Calculated properties

1. single He atom inserted into amorphous Ta<sub>4</sub>N<sub>5</sub>, in one cell, at the most stable site, with nearby atoms N 2.29, N 2.32, N 2.42, N 2.46, N 2.48, N 2.49, Ta 2.63, Ta 2.67, Ta 2.79, Ta 2.81, Ta 3.10, Ta 3.23, Ta 3.23 Å away: r2SCAN (remark: a learned potential made the glass) vibrational frequency of He in the fixed host (lowest of three modes) 355 cm⁻¹, vibrational frequency of He in the fixed host (middle of three modes) 452 cm⁻¹, vibrational frequency of He in the fixed host (highest of three modes) 557 cm⁻¹